| Formula | Space group | Case | Functional | Remark | CBM depth below vacuum [eV] |
|---|---|---|---|---|---|
| YMn2O5 | Pbam | (100) surface, ending in 2 O over Y, from the bulk band edges | r²SCAN+U | - | 3.86 |
| KErTe2 | R-3m | (0001) surface, ending in half a plane of K over Te, from the bulk band edges | r²SCAN+rVV10 | 4f levels left out | 0.29 |
| tetragonal Na3PS4 | P-421c | (101) surface, ending in half a plane of Na over Na, from the bulk band edges | HSE06 | - | 1.52 |
| CuNbO3F | P-1, No. 2 | (001) surface, O-terminated, with O and Cu beneath, from the bulk band edges | r2SCAN | - | 4.91 |